## TiSe2 contact to ML MoSe2
r²SCAN+rVV10 with HSE06 band edges results
remark: this method failed a lab check: a barrier's change between two contacts, against spectra
Schottky barrier Φn: 1.53 eV
Schottky barrier Φp: 0.276 eV

## cubic Ge(110) covered by orthorhombic CrSBr(001)
r²SCAN+rVV10 results
work of separation per unit area: 0.254 J/m²
shortest distance across the interface: 3.49 Å
interface dipole potential: 0.948 eV

## R-3m BaNiF6(10-10) on P21/c TaON(100)
r²SCAN+rVV10 results
work of separation per unit area: 0.791 J/m²
shortest distance across the interface: 2.13 Å
interface dipole potential: -0.0930 eV

## Pnma BaI2(100) on Fm-3m HfO2(110)
r²SCAN+rVV10 with HSE06 band edges results
valence band offset (BaI2 relative to HfO2): -0.733 eV
conduction band offset (BaI2 relative to HfO2): -2.27 eV

## Fm-3m Mg2Ge(110) on R-3m LiRhO2(10-14)
r²SCAN+rVV10 results
work of separation per unit area: 1.92 J/m²
shortest distance across the interface: 1.85 Å
interface dipole potential: -0.277 eV

## orthorhombic BaZnOS(010) covered by orthorhombic BaTiO3(100)
r²SCAN+rVV10 results
work of separation per unit area: 0.647 J/m²
shortest distance across the interface: 2.57 Å

## rhombohedral KPrS2(10-14) covered by cubic Al(100), lattice match 2
r²SCAN+rVV10 with HSE06 band edges results
remark: this method failed a lab check: a barrier's change between two metals on one substrate; 4f levels left out
Schottky barrier Φn: 0.848 eV
Schottky barrier Φp: 2.23 eV

## tetragonal Ba2HfS4(001) covered by cubic NiSi2(110)
r²SCAN+rVV10 results
shortest distance across the interface: 2.37 Å
interface dipole potential: 1.62 eV

## Pd/InAs(110) stack
r²SCAN with HSE06 band edges results
remark: this method failed a lab check: a barrier's change between two contacts on one III–V crystal; this method failed a lab check: a barrier's change between two nitrides or other such compounds on Si or Ge
Schottky barrier Φn: -0.320 eV
Schottky barrier Φp: 0.570 eV

## hexagonal PbI2(0001) [4H polytype] deposited on orthorhombic Sb2S3(100)
r²SCAN+rVV10 with HSE06 band edges results
valence band offset (PbI2 relative to Sb2S3): -0.738 eV
conduction band offset (PbI2 relative to Sb2S3): -0.324 eV

## cubic CaF2(110) deposited on tetragonal ZnAl2Se4(100)
r²SCAN+rVV10 with HSE06 band edges results
valence band offset (CaF2 relative to ZnAl2Se4): -1.72 eV
conduction band offset (CaF2 relative to ZnAl2Se4): 4.54 eV

## hexagonal Ti2GaN(10-10) covered by tetragonal Sn(101)
r²SCAN+rVV10 results
work of separation per unit area: 1.52 J/m²
shortest distance across the interface: 2.50 Å
Φ(Sn) − Φ(Ti2GaN): 0.0979 eV

## MnFeGa (space group Pnma), (210)-oriented surface
r²SCAN results
electron work function: 4.52 eV

## orthorhombic InGaN2(010) [wurtzite (10-10)] covered by orthorhombic YGe(001)
r²SCAN+rVV10 results
shortest distance across the interface: 2.23 Å
interface dipole potential: -0.690 eV

## Zn(0001) on LiCl(110) (rock salt structure)
r²SCAN+rVV10 results
remark: this method failed a lab check: a work of adhesion's change between two substrates
interface separation energy: 0.310 J/m²
min(W_sep, 2γ_metal): 0.312 J/m²
θc: 117 degrees

## Pa-3 FeS2(100) on P-421m BaSe3(001)
r²SCAN+rVV10 with HSE06 band edges results
valence band offset (FeS2 relative to BaSe3): 0.119 eV
conduction band offset (FeS2 relative to BaSe3): 0.501 eV

## rhombohedral Bi2GeTe4(0001) covered by cubic CoSi2(111)
r²SCAN+rVV10 results
remark: this method failed a lab check: work of separation
work of separation per unit area: 0.543 J/m²

## F-43m ZnS(110) on Pm-3m K3AuO(110)
r²SCAN+rVV10 results
work of separation per unit area: 0.996 J/m²
shortest distance across the interface: 1.87 Å
interface dipole potential: 3.87 eV

## monoclinic LaTaO4(001) deposited on cubic Si(110), lattice match 2
r²SCAN+rVV10 with HSE06 band edges results
valence band offset (LaTaO4 relative to Si): -3.11 eV
conduction band offset (LaTaO4 relative to Si): 0.775 eV

## WSTe/MoxW1−xSe2 (x = 0.25) heterobilayer
r²SCAN+rVV10 with HSE06 band edges results
conduction band offset (WSTe relative to Mo0.25W0.75Se2): 0.559 eV

## SrHfO3/LaScO3 heterostructure, pseudomorphic on SrHfO3(001)
a dielectric-dependent hybrid with spin–orbit coupling results
remark: this method failed a lab check: barrier for electrons
conduction band offset (LaScO3 relative to SrHfO3): 0.173 eV

## tetragonal CuAlTe2(110) deposited on rhombohedral GeSb2Te4(0001)
r²SCAN+rVV10 with HSE06 band edges results
valence band offset (CuAlTe2 relative to GeSb2Te4): -0.242 eV
conduction band offset (CuAlTe2 relative to GeSb2Te4): 1.64 eV

## CaCd2 (space group Imma), (010) surface
r²SCAN results
γ_surf: 0.74 J/m²

## cubic TiW(100) [bcc (100)] covered by trigonal PtSe2(0001)
r²SCAN+rVV10 results
work of separation per unit area: 2.76 J/m²
shortest distance across the interface: 2.44 Å
Φ(PtSe2) − Φ(TiW): 1.11 eV